PBEsol predicts that LiYAuAl in F-43m, #216 has a formation energy of -0.65 eV/atom.

rev-vdW-DF2 predicts that Ca2MgO3 in Immm, #71 has a formation energy of -3.05 eV/atom.

r2SCAN+D4 predicts that In2Te5 in C2/m (remark: doubtful: it includes the strain energy of another functional's geometry) has a formation energy of -0.31 eV/atom. Experiment gives In2Te5 (phase not stated) a formation enthalpy of -175.3 kJ/mol (298.15 K).

r²SCAN gives YScIn2N4 in R3m, #160 a formation energy of -1.01 eV/atom.

r²SCAN gives Tl2BiAsTe4 in P2/m, #10 a formation energy of -0.22 eV/atom.

PBEsol predicts that KAlSnO4 in I-4, #82 has a formation energy of -2.08 eV/atom.

r²SCAN gives LiInSe2 in R-3m, #166 a formation energy of -0.99 eV/atom.

WC predicts that ZrMoSi4C6 in Pmm2, #25 (remark: doubtful: it includes the strain energy of another functional's geometry) has a formation energy of -0.01 eV/atom.

HSE06+D3(BJ) predicts that MoNbS2Se2 in P-6m2, #187 has a formation energy of -1.01 eV/atom.

PBEsol predicts that CaAgSn3 in I4mm, #107 has a formation energy of -0.27 eV/atom.

r²SCAN predicts that Sc3SnO in Pm-3m, #221 has a formation energy of -1.64 eV/atom.

LDA predicts that LuCuAl in P63/mmc, #194 has a formation energy of -0.38 eV/atom.

vdW-DF-cx predicts that Pb4SnS4Se in R-3m, #166 has a formation energy of -0.62 eV/atom.

MACE-MPA-0 (machine-learned potential) predicts that BaAlGaSe4 in Ama2, #40 has a formation energy of -1.22 eV/atom.

MACE-MPA-0 (machine-learned potential) predicts that MnCuPt8 in P4/m, #83 (remark: not the ground state) has a formation energy of -0.15 eV/atom.

r²SCAN gives BaSrPtSi in R3m, #160 a formation energy of -0.77 eV/atom.